First-principles data

| crystal | case | functional | remark | result |
|---|---|---|---|---|
| hydrogen-passivated germanium (110) surface | reaction AsH3(g) + H* → AsH2* + H2(g) (exchange with a surface group; the two bonds swap partners) at a surface Ge atom, 1.36 nm² simulation cell | HSE06-D3(BJ)//r2SCAN+rVV10 | not checked against measurements | adsorption energy before reaction (negative if bound) -0.22 eV; reaction energy with both reactants and products at infinite separation -0.60 eV; product-complex energy relative to the separated reactants (products adsorbed, not yet desorbed) -0.66 eV; E$_{des}$ of the gaseous product 0.06 eV |
| CH3C(C)CH2 adsorbed on Al/Co-terminated CoAl(110) | - | RPBE//rev-vdW-DF2 | the same calculation in rev-vdW-DF2 missed its lab check | energy of formation from CH$_4$(g) and H$_2$(g) 4.73 eV |
| gaseous HfCl3(OSiMe3) | - | PBE0-D3(BJ) | - | molecular dipole moment 3.28 D; HOMO level -8.67 eV; theoretical E$_{LUMO}$ − E$_{HOMO}$ 7.39 eV; zero-point vibrational correction 311.5 kJ/mol; absolute entropy at 298 K (standard state) 535 J/(mol K); harmonic wavenumber of the strongest infrared band 998 cm-1 |
| additional H atom in a-Mo$_2$C | one structural model, bottleneck (highest saddle) of the easiest percolating pathway, distances to Mo: 1.78, 1.87, 1.89 Å, zero-point energy neglected | PBEsol on rescaled r2SCAN geometries | not checked against measurements; for H in metallic glasses such barriers are mostly above the measured ones; a learned potential made the glass | overall activation barrier per atom for permeation from H$_2$ in the gas phase 0.34 eV; energy barrier to diffusion E$_{diff}$ 0.56 eV |
| gaseous TaCl4(NEt2) | name: tetrachloro(diethylamido)tantalum | ωB97M-V without VV10//ωB97X-D3(BJ) | - | dipole moment μ 4.96 D |
| Mo solute at the Cu Σ5(310)[001] STGB (fcc) | areal solute density 1.24 atoms/nm² | r²SCAN | this method missed its lab check | lowest segregation energy E$_{seg}$,min with respect to the most stable solute site in bulk Cu (negative if bound) -0.82 eV |
| ligand-exchange reaction [Ag(H$_2$O)$_5$]⁺ + C$_6$H$_5$N$_3$ → [Ag(C$_6$H$_5$N$_3$)(H$_2$O)$_3$]⁺ + 2 H$_2$O in aqueous solution | ligand, in any protonation state: benzotriazole | ωB97M-V/C-PCM//B3LYP-D4 with no outer waters | the same calculation in ωB97M-V/SMD missed its lab check; a structure keeps a stray imaginary mode | common logarithm of the equilibrium binding constant at 25 °C -2.1 |
| reaction cyclo[CH(Si)CHCHCHCH]* → (Cp)* + Si* on Si-terminated hexagonal MoSi2(10-11) | - | RPBE//rev-vdW-DF2 | not checked against measurements | energy change of the surface reaction, each species adsorbed on its own 0.52 eV |
| clean CoO(100) surface | reaction Co* + BCl3(g) → [1 B in Co's place, with 1 Cl adsorbed]* + CoCl2(g) at a top Co atom (originally bonded to 5 O), in-plane supercell area: 1.42 nm2 | RPBE//r2SCAN+rVV10 | not checked against measurements | calculated reaction energy of the conversion reaction -1.34 eV |
| In-Ga-O in the amorphous phase (In:Ga at. ratio 3:1) | O atom (bonded to 4 In; 3.41 Å from the defect) at an O vacancy holding one H (charge +1; as H on metal; the missing O was bonded to 3 In and 1 Ga; nearest metals Ga at 1.8 Å, In at 2.3 Å, In at 2.4 Å, In at 2.8 Å and In at 3.7 Å) | r²SCAN | such values missed their lab check; a learned potential made the glass | ¹⁷O quadrupole coupling constant (C_Q) 3.77 MHz; quadrupolar asymmetry parameter η$_Q$ 0.83 |
| aqueous cleavage of the Si-O bond of SiF3-OSO2OH (a cluster model of SiO2 in sulfuric acid) by H3PO4 | with 3 extra explicit water molecules and 1 M etchant, via an associative route | ωB97M-V/SMD//B3LYP-D4 | this method missed its lab check | ΔG‡ component at 25 °C from the electronic energy in vacuum 48.8 kJ/mol; continuum solvation component of the Gibbs free energy barrier at 25 °C 4.0 kJ/mol; zero-point vibrational energy (ZPVE) contribution to the Gibbs energy of activation at 25 °C -12.8 kJ/mol; thermal enthalpy contribution to ΔG‡ at 25 °C 2.0 kJ/mol; entropic contribution (−TΔS‡) to the Gibbs free energy of activation at 25 °C -4.7 kJ/mol |
| the gas-phase dissociation CF2I → CF2 + I | - | CCSD(T)//ωB97X-D3(BJ) | not checked against measurements | D_0 0.67 eV |
| an extra K atom in amorphous TiSi2O6 | charge +1, mean over cells | HSE06 on r2SCAN geometries | not checked against measurements; a learned potential made the glass | migration energy barrier to a distance of 10 Å, referenced to the lowest site 1.40 eV |
| SiH$_4$(ad) + Cl(ad) → SiH$_3$(ad) + HCl(ad) on PtSi(011) (Si termination, b < a < c) | - | r2SCAN+rVV10//rev-vdW-DF2 | the same calculation in rev-vdW-DF2 missed its lab check; a lower path, on which other bonds change too, may exist | activation energy relative to the separately adsorbed reactants 1.39 eV |
| In-Zn-O in the amorphous phase (In:Zn at. ratio 1:3) | O atom (bonded to 2 In and 1 Zn; 3.23 Å from the defect) at an O vacancy (charge 0; the missing O was bonded to 2 In and 2 Zn; nearest metals Zn at 1.6 Å, Zn at 1.8 Å, In at 1.9 Å, In at 2.8 Å and Zn at 2.9 Å) | LAK on r2SCAN geometries | such values missed their lab check; a learned potential made the glass | ¹⁷O quadrupole coupling constant (C_Q) -2.78 MHz |
| amorphous Ta2O5 with 4.7 OH per nm², carrying the product of O-H* + Ru(dmbd)(CO)3 → O-Ru(CO)3(dmbd·H)* | reaction Ru(CO)3(dmbd·H)* + H2 → RuH(CO)3(dmbd·H)* + H* (with that H on an atom that held the fragment), A = 1.27 nm², P = 10 Pa | transition-state theory on rev-vdW-DF2//r2SCAN+rVV10 | not checked against measurements; a by-product's leaving isn't counted; a product has no bond to the surface, and might desorb; one patch of a glass that a learned potential made; other bonds change too; the precursor's own reaction is doubtful; the product can fall back, so it assumes a further step that takes 1 s; the saddle may be that of another motion; the slab has a lower form; with estimated vibrations | log10 of the site-normalised net rate (s⁻¹) at 150 °C, parallel reactions not considered -11.7; log10 of the site-normalised net rate (s⁻¹) at 250 °C, parallel reactions not considered -11.6; log10 of the site-normalised net rate (s⁻¹) at 350 °C, parallel reactions not considered -11.5; log10 of the site-normalised net rate (s⁻¹) at 450 °C, parallel reactions not considered -11.5 |